First-principles data

We ran DFT (r2SCAN) on Ta2Pd9Cu (P4/mmm) and found that its reflectance (450 nm) is 61 %, its reflectance (550 nm) is 62 %, its reflectance (633 nm) is 62 % and its reflectance (650 nm) is 62 %.

We ran DFT (r2SCAN) on cubic BaOsO3 and found that its reflectance (450 nm) is 11 %, its reflectance (550 nm) is 23 %, its reflectance (633 nm) is 29 % and its reflectance (650 nm) is 29 %.

We ran DFT (r2SCAN) on Hf4O (Cmce) and found that its reflectance (450 nm) is 56 %, its reflectance (550 nm) is 52 %, its reflectance (633 nm) is 53 % and its reflectance (650 nm) is 52 %.

When La2TiPt3Si4 (P-4m2) is calculated with DFT (r2SCAN), the reflectance (450 nm) is 46 %, the reflectance (550 nm) is 51 %, the reflectance (633 nm) is 49 % and the reflectance (650 nm) is 50 %.

We ran DFT (r2SCAN) on Ti2Rh2Au (P4/mbm) and found that its reflectance (450 nm) is 51 %, its reflectance (550 nm) is 53 %, its reflectance (633 nm) is 53 % and its reflectance (650 nm) is 52 %.

When La3Ni4In4 (Immm) is calculated with DFT (r2SCAN), the reflectance (450 nm) is 56 %, the reflectance (550 nm) is 59 %, the reflectance (633 nm) is 54 % and the reflectance (650 nm) is 54 %.

When MgRh5Zn4 (P4/mmm) is calculated with DFT (r2SCAN), the reflectance (450 nm) is 50 %, the reflectance (550 nm) is 46 %, the reflectance (633 nm) is 46 % and the reflectance (650 nm) is 48 %.

When YSc2InO (P4/mmm) is calculated with DFT (r2SCAN), the reflectance (450 nm) is 52 %, the reflectance (550 nm) is 52 %, the reflectance (633 nm) is 57 % and the reflectance (650 nm) is 58 %.

We ran DFT (r2SCAN) on SrAg3Zn2 (Cmcm) and found that its reflectance (450 nm) is 69 %, its reflectance (550 nm) is 72 %, its reflectance (633 nm) is 74 % and its reflectance (650 nm) is 74 %.

We ran DFT (r2SCAN) on quadruple perovskite SrCu3Ru4O12 and found that its reflectance (450 nm) is 24 %, its reflectance (550 nm) is 26 %, its reflectance (633 nm) is 27 % and its reflectance (650 nm) is 26 %.

We ran DFT (r2SCAN) on Sc2CoCuC (P4/mmm) and found that its reflectance (450 nm) is 44 %, its reflectance (550 nm) is 45 %, its reflectance (633 nm) is 42 % and its reflectance (650 nm) is 42 %.

When Y5Sc (P-62m) is calculated with DFT (r2SCAN), the reflectance (450 nm) is 56 %, the reflectance (550 nm) is 54 %, the reflectance (633 nm) is 53 % and the reflectance (650 nm) is 52 %.